DFT results

- aqueous [Sr(C2HO4)(H2O)6]⁺, dodecahedral, singlet, ligand bound by 2 carboxyl O, protonated at carboxyl O; ligand, in any protonation state: oxalate: ωB97M-V/SMD//B3LYP-D4 with no outer waters HOMO level -10.245 eV, ε_LUMO (orbital may be diffuse) 0.334 eV, continuum-model energy of solvation -394.4 kJ mol⁻¹, magnitude of the dipole moment with the center of mass as origin 20.71 D
- [Cu(C9H6NO)(H2O)] (solvent: water), distorted T-shaped, singlet, ligand bound by 1 phenolic O and 1 ring N; ligand, in any protonation state: 8-hydroxyquinolinate: ωB97M-V/SMD//B3LYP-D4 with no outer waters HOMO level -7.432 eV, ε_LUMO (orbital may be diffuse) 0.274 eV, continuum-model energy of solvation -87.1 kJ mol⁻¹, electric dipole moment 9.04 D